First-principles data

1. VW2Si6 (I4/mmm), (001) surface: r2SCAN specific surface energy 2.48 J/m^2
2. magnesium orthogermanate (Mg2GeO4) (Imma, No. 74): HSE06 computed electronic band gap 4.93 eV [observed: Mg2GeO4 (spinel, Fd-3m): optical gap 5.1 eV (film, spectroscopic ellipsometry)]